r2SCAN meta-GGA run on Mn3Sc2Si in C2, (20-1) surface finished: surface energy per unit area = 1.63 J m⁻²
r2SCAN meta-GGA run on Y3SiN4F in P6_3mc finished: cell volume per atom = 13.5 Å3/atom
r2SCAN meta-GGA run on NbCa3O5 in P2_1/c finished: formation energy with respect to competing phases = 72 meV atom⁻¹, cohesive energy = 6.09 eV/atom
r2SCAN meta-GGA run on NbBa3O6 in P1 finished: cell volume per atom = 17.5 Å3/atom